uranium gold germanide (UAuGe) (space group No. 194); r²SCAN; L* (CIELAB colour) 76; redness (a*) -1; CIE b* 5; metric chroma C*_ab 5
Ca-Y-Ga compound CaYGa₄ (space group No. 191); r²SCAN; L* (CIELAB colour) 73; redness (a*) -3; CIE b* 7; metric chroma C*_ab 7
Rh-Ir-Pd compound Rh₆IrPd (space group No. 123); r²SCAN; L* (CIELAB colour) 92; redness (a*) 0.00; CIE b* 3; metric chroma C*_ab 3
ZrNiAl-type LaPdSn; r²SCAN; L* (CIELAB colour) 77; redness (a*) 1; CIE b* 3; metric chroma C*_ab 4
Mo-Fe-Ir compound MoFeIr₂ (space group No. 139); r²SCAN; L* (CIELAB colour) 82; redness (a*) 1; CIE b* -2; metric chroma C*_ab 2
Ho-Mg-In compound HoMgIn (space group No. 189); r²SCAN; L* (CIELAB colour) 82; redness (a*) -2; CIE b* 3; metric chroma C*_ab 4
Ni-Sn compound Ni₃Sn (space group No. 225); r²SCAN; L* (CIELAB colour) 76; redness (a*) 0.00; CIE b* 11; metric chroma C*_ab 11
Ba-Pd-Au compound Ba₃Pd₂Au₄ (space group No. 12); r²SCAN; L* (CIELAB colour) 68; redness (a*) 3; CIE b* -2; metric chroma C*_ab 4
Y2Cu4Ge3Si (space group P-4m2); r²SCAN; L* (CIELAB colour) 77; redness (a*) 0.00; CIE b* -2; metric chroma C*_ab 2
calcium tin antimonide (CaSnSb) (space group No. 129); r²SCAN+rVV10; L* (CIELAB colour) 73; redness (a*) -1; CIE b* 6; metric chroma C*_ab 7
MnGa4 (space group Im-3m); r²SCAN; L* (CIELAB colour) 78; redness (a*) -5; CIE b* -5; metric chroma C*_ab 7
Ba₂Sb₂As (space group No. 71); r²SCAN+rVV10; L* (CIELAB colour) 77; redness (a*) 1; CIE b* 4; metric chroma C*_ab 4
Ni-Pt-Cu compound Ni₂Pt₂Cu (space group No. 71); r²SCAN; L* (CIELAB colour) 85; redness (a*) 2; CIE b* 3; metric chroma C*_ab 4
calcium gold gallium germanide (Ca₂Au₃GaGe₄) (space group No. 115); r²SCAN; L* (CIELAB colour) 78; redness (a*) 2; CIE b* 2; metric chroma C*_ab 2
Co-Ir compound Co₃Ir (space group No. 194); r²SCAN; L* (CIELAB colour) 85; redness (a*) 0.00; CIE b* -3; metric chroma C*_ab 3
Y5Pt2Au2 (space group Cmce); r²SCAN; L* (CIELAB colour) 80; redness (a*) -2; CIE b* 11; metric chroma C*_ab 11
La3RhSn5 (space group P-62m); r²SCAN; L* (CIELAB colour) 76; redness (a*) 2; CIE b* -3; metric chroma C*_ab 4
lanthanum rhodium platinum arsenide (La₂Rh₄PtAs₃) (space group No. 115); r²SCAN; L* (CIELAB colour) 76; redness (a*) 0.00; CIE b* 6; metric chroma C*_ab 6
strontium rhodium boride (Sr₅Rh₁₄B₁₀) (space group No. 69); r²SCAN; L* (CIELAB colour) 74; redness (a*) 0.00; CIE b* 6; metric chroma C*_ab 6
barium terbium cobalt oxide (Ba₂Tb₂Co₄O₁₁) (space group No. 3); r²SCAN+U; L* (CIELAB colour) 53; redness (a*) 2; CIE b* -3; metric chroma C*_ab 4
Y₄CO₂N (space group No. 139); r²SCAN; L* (CIELAB colour) 58; redness (a*) -4; CIE b* 6; metric chroma C*_ab 7
Nb4AlGeC2 (space group P-6m2); r²SCAN; L* (CIELAB colour) 73; redness (a*) 4; CIE b* -3; metric chroma C*_ab 5
SrPtGe₂Si (space group No. 107); r²SCAN; L* (CIELAB colour) 74; redness (a*) 5; CIE b* 2; metric chroma C*_ab 6
Li2In5 (space group P4/mbm); r²SCAN; L* (CIELAB colour) 95; redness (a*) 0.00; CIE b* 0.00; metric chroma C*_ab 0.00
praseodymium iridium germanide (PrIrGe₂) (space group No. 71); r²SCAN; L* (CIELAB colour) 72; redness (a*) 1; CIE b* -1; metric chroma C*_ab 2
Y₈Ge₃Te₄S (space group No. 166); r²SCAN+rVV10; L* (CIELAB colour) 65; redness (a*) 2; CIE b* 2; metric chroma C*_ab 3
calcium palladium gold silicide (CaPdAuSi₂) (space group No. 119); r²SCAN; L* (CIELAB colour) 76; redness (a*) 4; CIE b* 10; metric chroma C*_ab 11
lanthanum platinum tin antimonide (LaPt₂SnSb) (space group No. 129); r²SCAN; L* (CIELAB colour) 74; redness (a*) -5; CIE b* 6; metric chroma C*_ab 8
potassium barium mercury arsenide (K₂BaHgAs₂) (space group No. 26); r²SCAN+rVV10; L* (CIELAB colour) 66; redness (a*) 1; CIE b* 2; metric chroma C*_ab 3
Sr-Ag-In-Sn compound Sr₂Ag₃InSn₄ (space group No. 115); r²SCAN; L* (CIELAB colour) 78; redness (a*) -3; CIE b* 0.00; metric chroma C*_ab 3
Nb-Pd-Pt compound NbPdPt (space group No. 44); r²SCAN; L* (CIELAB colour) 78; redness (a*) 0.00; CIE b* 1; metric chroma C*_ab 1
CaPtAl6 (space group P4/mmm); r²SCAN; L* (CIELAB colour) 78; redness (a*) -4; CIE b* -2; metric chroma C*_ab 5